Relaxed structures from a DFT study of Zr on C's site at the intrinsic stacking fault on (111) in C (Fd-3m)

They can include metastable forms, forms that only their symmetry keeps from distorting, and reference structures, such as a clean host or a free molecule. Many lattices were held, and may come from another functional. Learned potentials proposed many of the starting structures, and made any amorphous part.

A periodic cell with the fault and a point defect at one site (263 C and 1 Zr atoms), relaxed in r2SCAN:
264
Lattice="7.5537 -4.3611 0 0 8.7223 0 0 0 22.6721" pbc="T T T"
C 2.519 -0.423 1.447
C 0.893 2.392 1.447
C 4.144 2.392 1.447
C 6.229 -2.17 1.52
C 0.007 0.003 1.512
C 5.03 0.003 1.512
C 7.512 0.052 1.52
C 6.362 2.191 1.52
C 2.518 4.354 1.512
C 5.079 4.413 1.52
C 1.236 6.478 1.52
C 3.801 6.479 1.52
Zr 2.518 1.454 1.611
C 5.036 -2.908 2.032
C 7.462 -2.878 2.032
C 3.797 -0.822 2.032
C 6.272 -0.714 2.034
C 5.128 1.483 2.032
C 6.318 3.647 2.034
C 1.188 3.699 2.032
C 3.849 3.699 2.031
C 0.001 5.814 2.032
C 2.518 5.787 2.034
C 1.239 7.9 2.032
C 5.036 -2.908 3.585
C 7.54 -2.901 3.582
C 3.778 -0.743 3.582
C 6.286 -0.722 3.582
C 5.05 1.46 3.582
C 1.247 3.642 3.582
C 3.79 3.642 3.582
C 6.304 3.639 3.582
C 0.001 5.814 3.585
C 2.519 5.804 3.582
C 1.259 7.979 3.582
C 2.518 1.453 3.716
C 6.294 -3.633 4.101
C 5.035 -1.456 4.101
C 7.547 -1.45 4.096
C 1.256 0.724 4.105
C 3.781 0.724 4.106
C 6.297 0.728 4.101
C 2.519 2.911 4.105
C 5.043 2.911 4.096
C 1.257 5.088 4.101
C 3.78 5.087 4.101
C 0.002 7.266 4.101
C 2.518 7.26 4.096
C 5.038 -1.455 5.643
C 7.552 -1.453 5.639
C 1.245 0.718 5.647
C 3.792 0.718 5.647
C 6.297 0.726 5.643
C 2.518 2.924 5.647
C 5.039 2.908 5.639
C 1.259 5.089 5.643
C 3.778 5.089 5.643
C 6.294 5.087 5.643
C -0.001 7.267 5.643
C 2.519 7.265 5.639
C 3.778 -2.181 6.154
C 6.295 -2.181 6.154
C 2.518 -0.003 6.151
C 5.042 -0.003 6.162
C 1.257 2.181 6.151
C 3.78 2.182 6.151
C 6.296 2.18 6.154
C 0.001 4.361 6.154
C 2.519 4.367 6.162
C 5.036 4.361 6.154
C 7.549 4.358 6.162
C 1.259 6.541 6.154
C 3.777 -2.181 7.695
C 6.296 -2.181 7.695
C 2.518 -0.001 7.692
C 5.039 -0.002 7.698
C 1.259 2.181 7.692
C 3.778 2.181 7.692
C 6.295 2.18 7.695
C 0.001 4.361 7.695
C 2.518 4.364 7.698
C 5.036 4.361 7.695
C 7.551 4.359 7.698
C 1.259 6.542 7.695
C 5.036 -2.908 8.207
C 1.259 -0.728 8.208
C 3.778 -0.727 8.208
C 6.297 -0.728 8.21
C 0 1.453 8.208
C 2.518 1.453 8.204
C 5.037 1.453 8.208
C 1.26 3.634 8.208
C 3.777 3.634 8.208
C 6.294 3.633 8.21
C 0 5.814 8.207
C 2.518 5.816 8.21
C 5.036 -2.908 9.745
C 1.259 -0.727 9.745
C 3.777 -0.727 9.745
C 6.296 -0.728 9.746
C 0 1.453 9.745
C 2.518 1.453 9.744
C 5.036 1.453 9.745
C 1.259 3.634 9.745
C 3.777 3.634 9.745
C 6.294 3.633 9.746
C 0 5.814 9.745
C 2.518 5.815 9.746
C 6.295 -3.635 10.263
C 2.518 -1.454 10.263
C 5.036 -1.454 10.263
C 1.259 0.726 10.262
C 3.777 0.727 10.262
C 6.295 0.726 10.263
C 0.001 2.907 10.263
C 2.518 2.907 10.262
C 5.036 2.907 10.263
C 1.259 5.088 10.263
C 3.777 5.088 10.263
C 0 7.268 10.263
C 6.295 -3.635 11.823
C 2.518 -1.454 11.824
C 5.036 -1.454 11.824
C 1.259 0.727 11.823
C 3.777 0.726 11.823
C 6.295 0.726 11.823
C 0 2.907 11.824
C 2.518 2.907 11.823
C 5.036 2.907 11.824
C 1.259 5.088 11.823
C 3.777 5.087 11.823
C 0 7.268 11.824
C 5.036 -2.908 12.344
C 1.259 -0.727 12.344
C 3.777 -0.727 12.344
C 6.295 -0.727 12.345
C 0 1.453 12.344
C 2.518 1.453 12.344
C 5.036 1.453 12.344
C 1.259 3.634 12.344
C 3.777 3.634 12.344
C 6.295 3.634 12.344
C 0 5.814 12.344
C 2.518 5.814 12.344
C 5.036 -2.908 13.905
C 1.259 -0.727 13.905
C 3.777 -0.727 13.905
C 6.295 -0.727 13.905
C 0 1.453 13.905
C 2.518 1.453 13.904
C 5.036 1.453 13.905
C 1.259 3.634 13.905
C 3.777 3.634 13.905
C 6.295 3.634 13.905
C 0 5.814 13.905
C 2.518 5.814 13.905
C 6.295 -3.635 14.422
C 2.518 -1.454 14.422
C 5.036 -1.454 14.422
C 1.259 0.727 14.422
C 3.776 0.727 14.422
C 6.295 0.726 14.422
C 0 2.907 14.422
C 2.518 2.907 14.422
C 5.036 2.907 14.422
C 1.259 5.088 14.422
C 3.777 5.088 14.422
C 0 7.268 14.422
C 6.295 -3.634 15.959
C 2.518 -1.454 15.96
C 5.035 -1.454 15.959
C 1.259 0.727 15.959
C 3.776 0.727 15.959
C 6.294 0.727 15.959
C 0 2.907 15.96
C 2.518 2.906 15.959
C 5.035 2.907 15.96
C 1.259 5.087 15.959
C 3.777 5.087 15.959
C 0 7.268 15.959
C 3.777 -2.181 16.472
C 6.295 -2.181 16.472
C 0.001 0 16.471
C 2.518 0 16.473
C 5.034 0 16.471
C 1.259 2.18 16.473
C 3.776 2.18 16.473
C 6.295 2.18 16.472
C 0 4.361 16.472
C 2.518 4.359 16.471
C 5.036 4.361 16.472
C 1.259 6.541 16.472
C 6.294 -2.18 18.01
C 0.002 0.001 18.008
C 2.518 0 18.013
C 5.034 0.001 18.008
C 7.553 0 18.01
C 1.259 2.18 18.013
C 3.776 2.18 18.013
C 6.295 2.181 18.01
C 2.518 4.358 18.008
C 5.037 4.361 18.01
C 1.259 6.54 18.01
C 3.777 6.54 18.01
C 5.036 -2.908 18.523
C 1.26 -0.727 18.524
C 3.776 -0.726 18.524
C 6.29 -0.724 18.519
C 0.001 1.453 18.524
C 2.518 1.453 18.53
C 5.035 1.453 18.524
C 1.259 3.633 18.524
C 3.776 3.633 18.524
C 6.3 3.637 18.519
C 0 5.814 18.523
C 2.518 5.809 18.519
C 5.036 -2.908 20.062
C 7.552 -2.905 20.064
C 3.775 -0.731 20.064
C 6.286 -0.722 20.052
C 2.518 1.453 20.077
C 5.038 1.456 20.064
C 1.255 3.634 20.064
C 3.781 3.634 20.064
C 6.304 3.639 20.052
C 0 5.814 20.062
C 2.518 5.804 20.052
C 1.261 7.991 20.064
C 6.298 -3.631 20.575
C 5.032 -1.454 20.575
C 7.536 -1.444 20.56
C 1.26 0.726 20.586
C 3.777 0.727 20.586
C 6.292 0.73 20.575
C 2.518 2.907 20.586
C 5.054 2.917 20.56
C 1.258 5.084 20.575
C 3.779 5.084 20.575
C 2.518 7.247 20.56
C 0.004 7.269 20.575
C 6.295 -3.626 22.117
C 5.029 -1.458 22.117
C 7.513 -1.431 22.085
C 1.24 0.715 22.136
C 3.797 0.715 22.136
C 6.295 0.735 22.117
C 2.518 2.929 22.136
C 5.077 2.931 22.085
C 1.252 5.083 22.117
C 3.785 5.083 22.117
C 2.518 7.221 22.085
C 0.008 7.264 22.117
C 6.273 -2.175 22.632
C 2.518 -0.098 22.615
C 5.042 -0.004 22.642
C 7.537 0.016 22.632
C 1.175 2.229 22.615
C 3.861 2.229 22.615
C 6.318 2.186 22.632
C 2.518 4.367 22.642
C 5.053 4.377 22.632
C 7.548 4.357 22.642
C 1.254 6.519 22.632
C 3.783 6.519 22.632

A periodic cell with the fault and a point defect at one site (263 C and 1 Zr atoms), relaxed in r2SCAN:
264
Lattice="7.5537 -4.3611 0 0 8.7223 0 0 0 22.6721" pbc="T T T"
C 2.516 -0.342 1.37
C 0.96 2.352 1.369
C 4.072 2.352 1.369
C 6.245 -2.173 1.507
C 0 0.002 1.497
C 5.032 0.002 1.496
C 7.522 0.039 1.507
C 6.342 2.188 1.507
C 2.516 4.359 1.496
C 5.065 4.4 1.507
C 1.24 6.497 1.508
C 3.793 6.497 1.507
C 5.034 -2.907 2.021
C 7.491 -2.882 2.006
C 3.784 -0.791 2.006
C 6.277 -0.717 2.024
C 5.095 1.479 2.006
C 7.552 1.454 2.021
C 6.309 3.644 2.024
C 1.205 3.675 2.006
C 3.827 3.675 2.006
C 2.516 5.797 2.024
C 1.248 7.931 2.006
Zr 2.516 1.455 2.076
C 5.034 -2.907 3.578
C 7.549 -2.896 3.585
C 3.767 -0.735 3.585
C 6.284 -0.721 3.576
C 5.037 1.465 3.585
C 7.552 1.454 3.578
C 1.246 3.632 3.585
C 3.786 3.632 3.585
C 6.302 3.64 3.576
C 2.516 5.805 3.576
C 1.265 7.988 3.585
C 2.516 1.454 3.993
C 6.295 -3.632 4.097
C 5.031 -1.453 4.097
C 7.545 -1.449 4.098
C 6.291 0.729 4.097
C 5.042 2.912 4.098
C 1.256 5.086 4.097
C 3.776 5.086 4.097
C 0.001 7.269 4.097
C 2.516 7.261 4.098
C 1.24 0.717 4.18
C 3.792 0.717 4.18
C 2.516 2.927 4.18
C 5.036 -1.455 5.648
C 7.548 -1.451 5.648
C 6.295 0.726 5.648
C 5.038 2.91 5.648
C 7.55 2.906 5.648
C 1.257 5.091 5.648
C 3.776 5.091 5.648
C 6.291 5.088 5.648
C 2.516 7.265 5.648
C 1.224 0.708 5.698
C 3.809 0.708 5.698
C 2.516 2.946 5.698
C 3.777 -2.18 6.159
C 6.292 -2.181 6.159
C 2.516 -0.01 6.18
C 5.05 -0.009 6.188
C 7.553 0.002 6.159
C 1.248 2.186 6.18
C 3.784 2.186 6.18
C 6.294 2.18 6.159
C 2.516 4.38 6.188
C 5.034 4.363 6.159
C 7.536 4.352 6.188
C 1.256 6.542 6.159
C 3.776 -2.18 7.702
C 6.293 -2.181 7.702
C 2.517 -0.004 7.71
C 5.045 -0.006 7.716
C 1.253 2.183 7.71
C 3.78 2.183 7.71
C 6.294 2.18 7.702
C -0.001 4.362 7.702
C 2.516 4.373 7.716
C 5.034 4.362 7.702
C 7.542 4.356 7.716
C 1.257 6.542 7.702
C 5.034 -2.907 8.214
C 7.549 -2.908 8.22
C 3.778 -0.729 8.22
C 6.298 -0.729 8.222
C 2.517 1.454 8.217
C 5.038 1.453 8.22
C 7.552 1.454 8.214
C 1.257 3.638 8.22
C 3.776 3.638 8.22
C 6.289 3.632 8.222
C 2.517 5.82 8.222
C 1.255 7.993 8.22
C 5.035 -2.907 9.752
C 7.551 -2.908 9.754
C 3.777 -0.728 9.754
C 6.297 -0.728 9.755
C 2.517 1.454 9.752
C 5.036 1.454 9.754
C 7.553 1.454 9.752
C 1.257 3.636 9.754
C 3.776 3.636 9.754
C 6.291 3.633 9.755
C 2.517 5.819 9.755
C 1.257 7.995 9.754
C 2.517 -1.453 10.271
C 5.036 -1.454 10.269
C 1.257 0.727 10.268
C 3.776 0.727 10.268
C 6.295 0.726 10.269
C 0 2.907 10.271
C 2.517 2.909 10.268
C 5.034 2.907 10.271
C 7.551 2.907 10.269
C 1.258 5.09 10.269
C 3.776 5.09 10.269
C 6.292 5.087 10.269
C 2.517 -1.453 11.827
C 5.035 -1.454 11.827
C 1.258 0.727 11.826
C 3.776 0.727 11.826
C 6.294 0.727 11.827
C -0.001 2.908 11.828
C 2.517 2.908 11.826
C 5.034 2.908 11.827
C 7.552 2.908 11.827
C 1.258 5.089 11.827
C 3.776 5.089 11.827
C 6.293 5.088 11.827
C 5.035 -2.907 12.347
C 7.552 -2.907 12.347
C 1.258 -0.726 12.347
C 3.776 -0.726 12.347
C 6.294 -0.727 12.347
C 2.517 1.454 12.346
C 5.035 1.454 12.347
C 7.553 1.454 12.347
C 1.258 3.635 12.347
C 3.776 3.635 12.347
C 6.293 3.634 12.347
C 2.517 5.816 12.347
C 5.035 -2.907 13.904
C 7.553 -2.907 13.904
C 1.258 -0.726 13.904
C 3.776 -0.726 13.904
C 6.294 -0.726 13.904
C 2.517 1.454 13.903
C 5.035 1.454 13.904
C 7.553 1.454 13.904
C 1.258 3.635 13.904
C 3.776 3.635 13.904
C 6.294 3.635 13.904
C 2.517 5.816 13.904
C 6.294 -3.634 14.42
C 2.517 -1.453 14.42
C 5.035 -1.453 14.42
C 7.553 -1.453 14.42
C 1.258 0.728 14.419
C 3.775 0.728 14.419
C 6.294 0.728 14.42
C 2.517 2.908 14.419
C 5.034 2.908 14.42
C 7.553 2.908 14.42
C 1.258 5.089 14.42
C 3.776 5.089 14.42
C 6.294 -3.633 15.953
C 2.517 -1.453 15.955
C 5.034 -1.453 15.954
C 7.552 -1.453 15.955
C 1.258 0.728 15.953
C 3.775 0.728 15.953
C 6.293 0.728 15.954
C 2.517 2.907 15.953
C 5.034 2.908 15.955
C 7.553 2.908 15.953
C 1.258 5.088 15.953
C 3.776 5.088 15.954
C 3.776 -2.18 16.466
C 6.293 -2.18 16.465
C 0 0.001 16.463
C 2.517 0.001 16.466
C 5.033 0.001 16.464
C 7.552 0.001 16.465
C 1.258 2.181 16.466
C 3.775 2.181 16.466
C 6.294 2.181 16.466
C 2.517 4.36 16.463
C 5.035 4.362 16.465
C 1.258 6.542 16.466
C 6.292 -2.179 18.001
C 0.001 0.002 17.997
C 2.516 0.001 18.003
C 5.032 0.002 17.997
C 7.551 0.001 18.001
C 1.257 2.181 18.003
C 3.775 2.181 18.003
C 6.294 2.182 18.001
C 2.516 4.36 17.997
C 5.036 4.362 18.001
C 1.258 6.541 18.001
C 3.775 6.541 18.001
C 5.034 -2.907 18.513
C 7.552 -2.907 18.512
C 1.258 -0.726 18.512
C 3.775 -0.726 18.512
C 6.288 -0.723 18.507
C 2.516 1.454 18.517
C 5.034 1.454 18.512
C 7.552 1.454 18.513
C 1.257 3.635 18.512
C 3.776 3.635 18.512
C 6.299 3.638 18.507
C 2.516 5.809 18.508
C 7.549 -2.904 20.047
C 3.774 -0.73 20.047
C 6.284 -0.721 20.039
C 5.037 1.457 20.047
C 1.253 3.636 20.047
C 3.779 3.636 20.047
C 6.302 3.64 20.039
C 2.516 5.805 20.039
C 1.258 7.992 20.047
C 5.034 -2.907 20.051
C 2.516 1.454 20.057
C 7.552 1.454 20.051
C 7.534 -1.443 20.542
C 5.052 2.919 20.542
C 2.516 7.248 20.542
C 6.295 -3.631 20.562
C 5.031 -1.452 20.562
C 1.255 0.726 20.566
C 3.777 0.727 20.566
C 6.291 0.73 20.562
C 2.516 2.91 20.566
C 1.256 5.085 20.562
C 3.777 5.085 20.562
C 0.002 7.27 20.562
C 6.294 -3.628 22.105
C 5.029 -1.455 22.105
C 7.523 -1.436 22.061
C 1.248 0.722 22.106
C 3.784 0.722 22.106
C 6.292 0.733 22.105
C 2.516 2.918 22.106
C 5.063 2.925 22.061
C 1.253 5.085 22.105
C 3.78 5.085 22.105
C 2.516 7.236 22.061
C 0.004 7.267 22.105
C 6.279 -2.175 22.616
C 2.516 -0.059 22.582
C 5.036 0 22.623
C 7.541 0.01 22.616
C 1.205 2.211 22.582
C 3.827 2.211 22.582
C 6.307 2.186 22.616
C 2.516 4.364 22.623
C 5.046 4.371 22.616
C 7.55 4.361 22.623
C 1.255 6.528 22.616
C 3.778 6.528 22.616

A periodic cell with the fault and a point defect at one site (263 C and 1 Zr atoms), relaxed in r2SCAN:
264
Lattice="7.5537 -4.3611 0 0 8.7223 0 0 0 22.6721" pbc="T T T"
C 2.447 -0.379 1.321
C 4.068 2.429 1.321
C 6.288 -2.175 1.51
C 5.035 -0.001 1.477
C 7.545 0.001 1.51
C 1.163 2.234 1.464
C 6.347 2.189 1.495
C 2.523 4.36 1.5
C 5.076 4.415 1.505
C 1.231 6.478 1.505
C 3.795 6.49 1.495
C 0.002 8.716 1.5
C 5.057 -2.898 2.019
C 7.55 -2.901 2.023
C 3.767 -0.819 1.981
C 6.291 -0.726 2.022
C 5.109 1.506 1.981
C 1.25 3.632 2.023
C 6.31 3.648 2.02
C 3.831 3.709 1.997
C 0.001 5.79 2.019
C 2.512 5.792 2.02
C 1.22 7.909 1.997
Zr 2.883 1.241 2.182
C 5.026 -2.9 3.576
C 7.537 -2.9 3.591
C 3.744 -0.735 3.585
C 6.277 -0.718 3.574
C 5.026 1.484 3.585
C 7.542 1.456 3.576
C 1.243 3.643 3.591
C 3.774 3.64 3.581
C 6.293 3.646 3.575
C 2.505 5.809 3.575
C 1.251 7.993 3.581
C 2.434 1.501 4.002
C 6.282 -3.625 4.098
C 5.021 -1.445 4.093
C 7.537 -1.445 4.098
C 6.279 0.734 4.093
C 5.029 2.925 4.098
C 7.542 2.912 4.095
C 1.243 5.092 4.098
C 3.765 5.094 4.095
C 2.498 7.264 4.098
C 1.205 0.725 4.19
C 3.758 0.736 4.2
C 2.491 2.953 4.19
C 5.02 -1.445 5.645
C 7.535 -1.444 5.648
C 6.279 0.734 5.645
C 5.023 2.919 5.649
C 7.536 2.912 5.648
C 1.243 5.1 5.65
C 3.763 5.099 5.648
C 6.275 5.094 5.65
C 2.501 7.272 5.649
C 1.201 0.711 5.706
C 3.779 0.724 5.701
C 2.502 2.963 5.706
C 3.763 -2.172 6.159
C 6.278 -2.174 6.159
C 2.494 -0.003 6.185
C 5.031 0.001 6.183
C 7.538 0.009 6.159
C 1.233 2.194 6.186
C 3.767 2.201 6.185
C 6.28 2.187 6.159
C 2.503 4.392 6.194
C 5.02 4.371 6.161
C 7.518 4.357 6.194
C 1.241 6.549 6.161
C 3.764 -2.173 7.703
C 6.28 -2.174 7.702
C 2.503 0.001 7.713
C 5.03 0.002 7.713
C 7.54 0.008 7.702
C 1.24 2.19 7.713
C 3.767 2.191 7.713
C 6.281 2.186 7.703
C 2.504 4.382 7.719
C 5.021 4.368 7.704
C 7.527 4.36 7.719
C 1.244 6.549 7.704
C 7.536 -2.903 8.222
C 3.766 -0.723 8.221
C 6.285 -0.722 8.22
C 2.504 1.46 8.219
C 5.026 1.459 8.22
C 7.54 1.46 8.215
C 1.245 3.645 8.222
C 3.764 3.646 8.223
C 6.276 3.637 8.224
C 2.505 5.827 8.224
C 5.023 5.821 8.215
C 1.242 7.999 8.223
C 7.541 -2.903 9.755
C 3.768 -0.723 9.754
C 6.287 -0.724 9.754
C 2.507 1.458 9.753
C 5.027 1.458 9.754
C 7.543 1.458 9.752
C 1.248 3.641 9.755
C 3.767 3.641 9.755
C 6.281 3.637 9.756
C 2.508 5.824 9.756
C 5.026 5.82 9.752
C 1.247 7.999 9.755
C 5.027 -1.45 10.269
C 2.509 -1.448 10.272
C 7.545 -1.45 10.271
C 1.249 0.731 10.269
C 3.768 0.731 10.269
C 6.286 0.73 10.269
C 2.508 2.913 10.269
C 5.026 2.911 10.272
C 7.543 2.911 10.27
C 1.249 5.094 10.27
C 3.767 5.094 10.27
C 6.284 5.091 10.27
C 2.512 -1.451 11.828
C 5.031 -1.452 11.827
C 7.548 -1.452 11.827
C 1.253 0.729 11.827
C 3.771 0.729 11.826
C 6.289 0.729 11.827
C 2.512 2.91 11.826
C 5.029 2.909 11.828
C 7.547 2.909 11.827
C 1.253 5.091 11.827
C 3.771 5.091 11.827
C 6.288 5.09 11.827
C 7.549 -2.906 12.347
C 3.772 -0.725 12.347
C 6.29 -0.725 12.347
C 2.513 1.455 12.346
C 5.031 1.455 12.347
C 7.549 1.455 12.347
C 1.254 3.636 12.346
C 3.772 3.636 12.347
C 6.289 3.636 12.347
C 2.513 5.817 12.347
C 5.031 5.817 12.347
C 1.254 7.997 12.347
C 7.552 -2.908 13.903
C 3.775 -0.727 13.904
C 6.293 -0.727 13.904
C 2.517 1.453 13.902
C 5.034 1.453 13.904
C 7.552 1.453 13.903
C 1.258 3.634 13.903
C 3.775 3.634 13.904
C 6.293 3.634 13.904
C 2.516 5.814 13.904
C 5.034 5.815 13.904
C 1.257 7.995 13.903
C 5.035 -1.455 14.419
C 1.259 0.726 14.419
C 3.776 0.726 14.419
C 6.294 0.726 14.419
C -0.001 2.906 14.419
C 2.517 2.906 14.419
C 5.035 2.906 14.42
C 7.553 2.906 14.419
C 1.258 5.087 14.419
C 3.776 5.087 14.419
C 6.294 5.087 14.419
C 2.517 7.268 14.419
C 6.297 -3.636 15.952
C 5.038 -1.456 15.953
C 1.262 0.725 15.952
C 3.779 0.724 15.953
C 6.297 0.724 15.953
C 0.002 2.905 15.954
C 2.52 2.904 15.952
C 5.038 2.905 15.953
C 1.261 5.085 15.952
C 3.779 5.085 15.952
C 0.002 7.266 15.952
C 2.52 7.266 15.953
C 6.298 -2.183 16.465
C 0.004 -0.002 16.462
C 2.521 -0.003 16.465
C 5.039 -0.003 16.464
C 1.262 2.177 16.465
C 3.78 2.177 16.465
C 6.298 2.177 16.464
C 0.003 4.358 16.465
C 2.52 4.356 16.462
C 5.039 4.359 16.464
C 1.261 6.538 16.464
C 3.78 6.538 16.464
C 6.3 -2.185 18
C 0.008 -0.003 17.994
C 2.524 -0.005 18.001
C 5.042 -0.005 17.999
C 1.265 2.176 18.001
C 3.783 2.175 18.001
C 6.302 2.176 17.999
C 0.005 4.356 18
C 2.523 4.353 17.994
C 5.043 4.357 17.998
C 1.264 6.535 17.998
C 3.783 6.535 17.999
C 3.784 -0.732 18.511
C 6.3 -0.731 18.511
C 0.007 1.449 18.511
C 2.524 1.448 18.515
C 5.043 1.447 18.511
C 1.265 3.628 18.511
C 3.783 3.629 18.508
C 6.308 3.633 18.504
C 0.006 5.809 18.512
C 2.524 5.802 18.504
C 5.043 5.81 18.512
C 1.265 7.99 18.508
C 5.045 -2.914 20.049
C 3.786 -0.738 20.046
C 6.301 -0.732 20.048
C 0.008 1.45 20.047
C 5.048 1.449 20.046
C 1.265 3.627 20.047
C 3.79 3.629 20.042
C 6.315 3.635 20.033
C 0.009 5.808 20.049
C 2.526 5.795 20.033
C 1.268 7.984 20.042
C 2.525 1.448 20.054
C 5.067 2.914 20.532
C 2.526 7.236 20.532
C 6.308 -3.636 20.56
C 5.045 -1.461 20.563
C 1.264 0.719 20.562
C 3.785 0.72 20.563
C 6.304 0.721 20.563
C 0.004 2.904 20.558
C 2.526 2.904 20.562
C 1.265 5.075 20.559
C 3.787 5.077 20.557
C 0.013 7.263 20.557
C 5.08 2.924 22.044
C 2.525 7.219 22.044
C 6.309 -3.632 22.103
C 5.046 -1.465 22.105
C 1.262 0.712 22.099
C 3.79 0.718 22.105
C 6.308 0.722 22.104
C 0.006 2.903 22.093
C 2.531 2.91 22.099
C 1.263 5.072 22.103
C 3.791 5.077 22.099
C 0.015 7.259 22.099
C 6.306 -2.182 22.625
C 2.509 -0.078 22.556
C 5.044 -0.006 22.614
C 1.26 2.178 22.622
C 3.839 2.225 22.556
C 6.319 2.18 22.606
C 0.006 4.35 22.624
C 2.526 4.356 22.622
C 5.06 4.372 22.609
C 1.26 6.513 22.61
C 3.788 6.518 22.606
C 0.007 8.716 22.622
